Simulation summary

Task: estimate the r2SCAN on HSE06 geometries result for a nearest-neighbor Fe<sub>i</sub>–H<sub>i</sub> pair in diamond cubic silicon (charge 0, spin 3/2, about Cs symmetry, nucleus: Si with 4 Si at 2.36 to 2.39 Å, 2.94 Å from the atom with the most spin).
Answer: Voronoi spin population of the atom -0.007 electrons

Task: estimate the HSE06 hybrid DFT result for a Cu<sub>C</sub> center in cubic diamond (carbon) (charge -2, spin 1/2, about Cs symmetry, nucleus: Cu with 6 C at 1.78 to 2.49 Å, part of the defect and with the most spin).
Answer: Voronoi spin population of the atom 0.399 electrons, s-orbital spin population in the atom's PAW sphere 0.001 electrons, N<sub>p</sub>↑ − N<sub>p</sub>↓ in the atom's PAW sphere 0.061 electrons and atomic d spin population ρ<sub>d</sub> (PAW sphere) 0.303 electrons

Task: estimate the HSE06 hybrid DFT result for Mg on Hf's site next to a vacancy of O in monoclinic HfO2 [P21/c] (charge +1, spin 1/2, on the O site with 3 Hf at a mean 2.08 Å, about C1 symmetry, nucleus: Hf with 7 O at 2.04 to 2.26 Å, 4.62 Å from the atom with the most spin) (remark: this charge is never the stable one).
Answer: Voronoi spin population of the atom 0.002 electrons and atomic d spin population ρ<sub>d</sub> (PAW sphere) 0.001 electrons

Task: estimate the PBEsol on HSE06 geometries result for a nearest-neighbor B<sub>C</sub>–N<sub>C</sub> pair in 4H-silicon carbide (4H polytype, charge +1, spin 1/2, on the hexagonal site of C and the quasi-cubic site of C, about C1 symmetry, nucleus: Si with 2 C at 1.87 Å, 1 N at 1.91 Å and 1 B at 1.92 Å, 1.92 Å from the atom with the most spin).
Answer: Voronoi spin population of the atom 0.007 electrons